Q: What does harmonic transition-state theory on r²SCAN+rVV10//rev-vdW-DF2 give for the reaction Al(CH3)3Br* → Al(CH3)2Br* + CH3* on Mo(110) (remark: the same calculation in rev-vdW-DF2 missed its lab check on barriers; an adsorbate has partly split; a pose with a barely broken bond is lower; the path may rise further; only an estimate, as no saddle converged; a reactant or product has no intact minimum; further bonds break past the saddle)?
A: The log10 of the forward rate constant in s⁻¹ at 200 °C is 10.7, the log10 of the forward rate constant in s⁻¹ at 300 °C is 10.9 and the log10 of the forward rate constant in s⁻¹ at 400 °C is 11.0.

Task: estimate the harmonic transition-state theory on optB88-vdW//rev-vdW-DF2 result for the decomposition of surface-bound CH2C(C)CH2 to surface-bound CH2C(C)CH and hydrogen adatom on Ru(10-11) (remark: the same calculation in rev-vdW-DF2 missed its lab check on barriers).
Answer: log10 of the forward rate constant in s⁻¹ at 200 °C 7.2, log10 of the forward rate constant in s⁻¹ at 300 °C 8.2, log10 of the forward rate constant in s⁻¹ at 400 °C 8.9 and log10 of the reverse rate coefficient in s⁻¹ per surface site at 300 °C, for unit coverages of the reacting species 7.1